{"compound": "FeSnAl", "space_group": "I4mm", "method": "r²SCAN", "heat of formation [eV per atom]": 0.18}
{"compound": "1T-NiTe2", "space_group": "P-3m1", "method": "RPA@r2SCAN", "heat of formation [eV per atom]": -0.24, "measured": "formation enthalpy -21 kcal/mol (298 K)"}
{"compound": "IrAgCu2Co4", "space_group": "P3m1", "method": "PBEsol", "heat of formation [eV per atom]": 0.36}
{"compound": "LaZn2SbAs", "space_group": "P4/nmm", "method": "PET-OMat-S (machine-learned potential)", "heat of formation [eV per atom]": -0.45}